First-principles data

formula & symmetry & case & method & remark & calculated band gap [eV] & experiment \\
\hline
ScAl2 & P6/mmm & - & HSE03 & - & 0.00 & ScAl2 (C15 (Cu2Mg type), Fd-3m): band gap = 0 eV (a metal, no gap) \\
TiSiO$_{4}$ & I$\bar{4}$ & - & GW (G₀W₀@HSE06) & - & 7.70 & - \\
SrCu2Ga3 & P6/mmm & - & HSEsol & - & 0.00 & - \\
RhPd$_{2}$Sn & P4/mmm & on the lattice of RhNi2Sn & HSE06 & - & 0.00 & - \\
AuSbSn & F$\bar{4}$3m & - & WC & - & 0.00 & - \\
ZrPtCu$_{2}$ & Cmcm & - & HISS & - & 0.00 & - \\
ordered Sn$_{0.25}$Si$_{0.75}$O$_{2}$ & Pmmm & on the lattice of GeSi3O8 & PBEsol & - & 4.18 & - \\
HgBe$_{4}$Se$_{2}$Te$_{3}$ & R3m & - & HSE06 & - & 0.91 & - \\
Sc6WO12 & R-3 & +5.4% shear strain between [1-100] and [0001] & LAK & - & 3.85 & - \\
Cs2SeI4 & I4/mmm & - & r²SCAN+D4 & - & 1.75 & - \\
ScV2Al4 & I4/mmm & - & PBEsol & - & 0.00 & - \\
BaMgZn & P4/nmm & - & HSE06 & - & 0.00 & - \\
WMoSn & I4/mmm & - & optB88-vdW & - & 0.00 & - \\
CaZn$_{7}$O$_{8}$ & P3m1 & - & HSE06 & - & 2.82 & - \\
V2Zn2C & R-3m & - & HSE06 & - & 0.00 & - \\
NaLa2C3O9F & P-6m2 & - & PBEsol & - & 3.65 & - \\
ordered AuIn$_{0.5}$Al$_{0.5}$Se$_{2}$ & I$\bar{4}$ & - & HISS & - & 0.85 & - \\
In6AlAs7 & R3m & on the lattice of In6AlP7 & HSE06 & - & 1.20 & - \\
CdLaLuSiO$_{6}$ & R3 & - & HSE06 & - & 5.05 & - \\
HfTaF$_{6}$ & Fm$\bar{3}$m & - & r²SCAN & doubtful: a missing or small moment may come from starting with too little spin, or none & 0.00 & - \\
RbZnCdBO$_{3}$Cl$_{2}$ & R3 & - & HSE06 & - & 4.75 & - \\
PtNi & R$\bar{3}$m & -1% biaxial strain in the (11-20) plane & PBEsol+DMFT & - & 0.00 & unstrained Pt0.5Ni0.5 (alloy, disordered fcc, Fm-3m): band gap = 0 eV (a metal, no gap) \\
LuRbO2 & R-3m & - & PBEsol+U & - & 0.43 & - \\
HfMn3CuZn & R3m & - & HSE06 & - & 0.00 & - \\